{"formula": "gas-phase dissociative ionization e⁻ + MgCp(NHMe) → Mg(NHMe)⁺ + Cp + 2 e⁻", "xc": "r2SCAN-D4//ωB97X-D3(BJ)", "remark": "not checked against measurements", "reaction threshold energy from thermochemistry at 0 K [eV]": 10.51}
{"formula": "the reaction CH3O* → CH3* + O* on Si-terminated Mo3Si(110)", "xc": "harmonic transition-state theory on optB88-vdW//rev-vdW-DF2", "remark": "the same calculation in rev-vdW-DF2 missed its lab check on barriers", "base-10 logarithm of the forward reaction rate constant in s⁻¹ at 200 °C": -2.7, "base-10 logarithm of the forward reaction rate constant in s⁻¹ at 300 °C": 0.1, "base-10 logarithm of the forward reaction rate constant in s⁻¹ at 400 °C": 2.1, "300 °C reverse rate constant per site at unit coverages, log10(k/s⁻¹)": -6.6}
{"formula": "the gas-phase dissociation Ni(CO)3(NH3)⁺ → Ni(CO)3 + NH3⁺", "xc": "ωB97M-V//ωB97X-D3(BJ)", "remark": "not checked against measurements; the double hybrid and the other functionals disagree", "dissociation energy at 0 K [eV]": 3.99}
{"formula": "GaN(0001) with Ga on-top site coverages θ(NH2) = 0.75 and θ(NH3) = 0.25", "case": "band of the rock of NH2 bonded to Ga (mixed with the wag of NH2 bonded to Ga; the 3rd highest in wavenumber of 3 such; 2 modes per cell), cell covering 1.0 square nanometres", "xc": "PBEsol", "remark": "not checked against measurements; the slab has an unscreened polarization field", "absolute IR intensity A per cell (E-field perpendicular to the surface) [km/mol]": 0.0}
{"formula": "gas-phase dissociative ionization e⁻ + Ni(MeCp)F → NiF⁺ + MeCp + 2 e⁻", "xc": "B2GP-PLYP-D3(BJ)//ωB97X-D3(BJ)", "remark": "not checked against measurements", "reaction threshold energy from thermochemistry at 0 K [eV]": 12.72}
{"formula": "β-Ga2O3", "sg": "C2/m", "case": "substitutional Cu on the Ga site (Cu_Ga), neutral defect on the octahedrally coordinated Ga site, 2 unpaired spins", "xc": "HSE06", "on-site spring constant k_min of copper in the most compliant direction [eV/Å²]": 15.9, "on-site force constant of Cu along the intermediate principal axis [eV/Å²]": 20.6, "largest eigenvalue of the on-site force-constant matrix of Cu [eV/Å²]": 20.6}
{"formula": "gaseous BF2Br⁺", "case": "doublet, cation of: bromodifluoroborane", "xc": "ωB97X-D3(BJ)", "Hirshfeld atomic charge of B [e]": 0.47, "Hirshfeld charge per F atom [e]": -0.05, "Hirshfeld atomic charge of Br [e]": 0.62, "Hirshfeld Nα − Nβ for the B atom": 0.02, "Hirshfeld Nα − Nβ for each F atom": 0.01, "Hirshfeld Nα − Nβ for the Br atom": 0.96}
{"formula": "AlMe2(OiPr) adsorbed on hydroxylated bixbyite Y2O3(111), with 3.1 bridging OH per nm²", "case": "coverage 0.52 per nm², intact", "xc": "r2SCAN+rVV10", "surface distortion energy [eV]": 0.56, "E_def(adsorbate) [eV]": 1.10, "interaction energy between the deformed adsorbate and the deformed surface [eV]": -5.25, "nonlocal correlation contribution to the adsorption energy (dispersion) [eV]": -0.59}
{"formula": "dissociative ionization of gas-phase C4H2 by electron impact to give CHCCC⁺ + H + 2e⁻", "case": "parent molecule: butadiyne", "xc": "ωB97M-V//ωB97X-D3(BJ)", "remark": "unsure, as CCSD(T) disagrees", "reaction threshold energy from thermochemistry at 0 K [eV]": 15.43}
{"formula": "chlorine-on-oxygen substitutional defect in InGaZnO4 (amorphous, low density, 5.24 g/cm³)", "case": "charge +1, as a chloride ion, with Cl bonded to Ga at 2.23 Å, Ga at 2.41 Å", "xc": "r2SCAN", "remark": "a learned potential made the glass", "ω_max of the defect (harmonic, host fixed) [cm^-1]": 311, "Bader charge of that Cl [e]": -0.62}
{"formula": "Si substituting for Mo at the coincidence interface of tetragonal MoSi2(110) with Si-terminated 3C-SiC(111)", "case": "antisite areal density 1/0.71 nm⁻², 4:9 coincidence-site supercell, twisted by 0.1°, with -2% and -2.3% strain on SiC", "xc": "PBEsol", "remark": "not checked against measurements; an idealized interface, with no sites tried inside the SiC", "E_seg at the most stable segregation site, relative to a substitutional site in bulk MoSi2 (negative if bound) [eV]": -3.27}
{"formula": "single gas-phase pair of neutral Ca and I atoms", "case": "state: lowest found, ratio: interaction energy / unscreened nuclear repulsion energy", "xc": "scalar-relativistic r2SCAN", "remark": "not checked against measurements", "Coulomb screening factor for atoms 0.25 Å apart": 0.178, "Coulomb screening factor for atoms 0.3 Å apart": 0.139, "Coulomb screening factor for atoms 0.35 Å apart": 0.109, "Coulomb screening factor for atoms 0.4 Å apart": 0.0877, "Coulomb screening factor for atoms 0.45 Å apart": 0.0719, "Coulomb screening factor for atoms 0.5 Å apart": 0.0599}
{"formula": "rutile TiO2", "case": "(111) thin film, -0.5% in-plane biaxial strain, C2/m structure, parent rutile axes a ≤ b", "xc": "r2SCAN+rVV10", "remark": "this method missed its lab check; r2SCAN+rVV10 missed a lab check of how strain shifts anatase's soft mode; undoped rutile TiO2 comes out much too soft", "soft-mode wavenumber along a [cm^-1]": 110, "ω_soft (E ∥ b) [cm^-1]": 110, "soft TO mode frequency for E ∥ c [cm^-1]": 87, "soft-mode fraction of the ionic dielectric constant along a": 0.43, "soft-mode share of the b-axis lattice permittivity": 0.43, "relative weight of the soft mode in the phonon part of the permittivity (E ∥ c)": 0.10}
{"formula": "Cl at the symmetric Σ11 (332)[1-10] tilt GB in face-centered cubic Cu", "case": "on Cu sites, solute coverage 0.83 atoms/nm²", "xc": "PBEsol + Landauer transport", "remark": "the same calculation in r2SCAN missed its lab check on pure metals' clean boundaries; may not be converged", "impurity-induced excess boundary resistance (resistance × area) [fΩ m²]": 0.088, "area-normalized resistance [fΩ m²]": 0.270, "electron reflection coefficient R (mean) [%]": 23.3, "areal Landauer conductance [×10¹⁵ S/m²]": 0.8610}
{"formula": "dissociative ionization of gas-phase Ta(GeH3)Cl4 by electron impact to give Ta(GeH3)Cl3⁺ + Cl + 2e⁻", "xc": "ωB97M-V//ωB97X-D3(BJ)", "remark": "not checked against measurements", "reaction threshold energy from thermochemistry at 0 K [eV]": 10.96}
{"formula": "Si", "case": "Pt–B defect pair (Pt_Si–B_Si), charge 0, spin 1/2, about C3v symmetry, nucleus: Si with 4 Si at 2.35 to 2.40 Å, 3.64 Å from the atom with the most spin, mean of 3 alike", "xc": "r2SCAN on HSE06 geometries", "remark": "the isotropic part lacks core polarization", "isotropic HFCC of ²⁹Si [MHz]": -36.1, "A_dip(²⁹Si) (A∥ = A_iso + 2A_dip) [MHz]": -5.72}
{"formula": "CF3 adsorbed on TiN(111), with a full layer of NH in the places of the next N", "case": "coverage 1.08 per nm², intact", "xc": "rev-vdW-DF2", "remark": "not checked against measurements; an idealized termination; a bond of the surface opens", "electronic adsorption energy ΔE_ads, exothermic negative [eV]": -2.45}
{"formula": "amorphous In-Ga-Zn oxide (In:Ga:Zn = 4:2:3)", "case": "O atom (bonded to 2 In and 1 Ga; to 1 In and 1 Ga without the defect; 3.77 Å from the defect) at an O vacancy holding two H (charge +2; as one H on metal and a hydroxyl; the missing O was bonded to 3 In and 1 Zn; nearest metals In at 2.0 Å, Zn at 2.1 Å, In at 2.3 Å, In at 2.7 Å and Ga at 3.1 Å)", "xc": "LAK on r2SCAN geometries", "remark": "such values missed their lab check; a learned potential made the glass", "¹⁷O quadrupolar coupling constant C_Q [MHz]": 5.45}
{"formula": "amorphous oxide with a metal composition of In:Ga:Zn = 1:3:2", "case": "H atom (neighbours Zn at 1.66 Å (which has 3 O), Zn at 1.67 Å (3 O); nearest O at 2.57 and 2.63 Å) at interstitial H (charge -1; as H on metal; nearest metals Zn at 1.7 Å, Zn at 1.7 Å, Ga at 2.8 Å, Ga at 3.0 Å and Ga at 3.4 Å)", "xc": "r2SCAN", "remark": "such values missed their lab check, which had only other elements; a learned potential made the glass; usually not the lowest form at this charge", "²H QCC (C_Q) [MHz]": 0.074, "η (EFG)": 0.20}
{"formula": "a 6-atom Rh cluster on α-cristobalite SiO2(101) with 4.9 Si-CH3 per nm²", "case": "lowest form found, unreacted with the surface", "xc": "r2SCAN+rVV10", "remark": "this method missed its lab check; rests on an intact structure that is metastable against reacting with the surface", "E_form per atom (vs. bulk metal) [eV]": 2.67, "average binding energy per atom of the supported cluster, free-atom reference (positive = bound) [eV]": 3.12, "E_4 + E_2 − EN (adsorbed clusters, N the total number of atoms) [eV]": 3.69, "E_3 + E_3 − EN (adsorbed clusters, N the total number of atoms) [eV]": 4.69}
{"formula": "m-phase Hf0.5Zr0.5O2 (P21/c) containing germanium at 3.12% and titanium at 3.12% of all cations", "case": "zero stress, one Hf15Zr15GeTiO64 special quasirandom structure (SQS)", "xc": "r2SCAN+rVV10", "average effective coordination number of Ge": 5.6, "mean bond distance of Ge to its bonded neighbours [angstrom]": 1.927, "average effective coordination number of Hf": 6.7, "mean bond distance of Hf to its bonded neighbours [angstrom]": 2.126, "average effective coordination number of Zr": 6.6, "mean bond distance of Zr to its bonded neighbours [angstrom]": 2.132}
{"formula": "dimerized Si0.5Ge0.5(100)-(2×1) with all dimer atoms singly capped by hydrogen", "case": "etch step (*GeH)(*Si)2SiH + H2O(g) → (*Si)2SiH(OH) + *GeH2 (H2O breaking the Si-Ge dimer bond), Si site, nearest neighbors before the step: H 1.49 Å, Si 2.35 Å, Si 2.36 Å, Ge 2.46 Å, bond broken: 2.46 Å, cell area: 1.22 nm²", "xc": "r2SCAN+rVV10", "remark": "not checked against measurements; one random arrangement of the alloy", "binding energy of the reactant to the surface (negative if bound) [eV]": -0.21, "energy of the product state with respect to the non-interacting reactants [eV]": -0.73}
{"formula": "amorphous-phase In2O3", "case": "O atom (bonded to 4 In; 3.56 Å from the defect) at interstitial H (charge -1; as H on metal; nearest metals In at 1.8 Å, In at 2.0 Å, In at 2.8 Å, In at 3.2 Å and In at 3.3 Å)", "xc": "HSE06 on r2SCAN geometries", "remark": "such values missed their lab check; a learned potential made the glass; usually not the lowest form at this charge; the sign means little, as η is near 1", "¹⁷O quadrupolar coupling constant C_Q [MHz]": 1.48}
{"formula": "Mo(110)/a-SiO2/Mo(110) (+1.8 O/nm²)", "case": "Si atom (bonded to 4 O at 1.60 to 1.62 Å; 5.2 Å into the amorphous SiO2 from the electrode's outer plane) in a stack", "xc": "PBEsol ΔSCF on r2SCAN geometries", "remark": "atoms' shifts narrowly missed their lab check; one small model of the interface; the stack has a lower, rebuilt form; the shift's zero is unsure by a few tenths of an eV; the frozen core made Si's shifts 12% too large in test molecules", "Si 2p core-electron binding energy shift (ΔCEBE), zeroed at the mean for amorphous SiO2 lying 3 to 5.5 Å from the metal [eV]": -0.01, "initial-state contribution to the Si 2p core-level shift relative to the mean line in the amorphous SiO2 at 3 to 5.5 Å from the metal [eV]": -0.04, "final-state (relaxation) component of the Si 2p chemical shift referenced to the mean peak position in amorphous SiO2 at 3 to 5.5 Å from the metal [eV]": 0.03}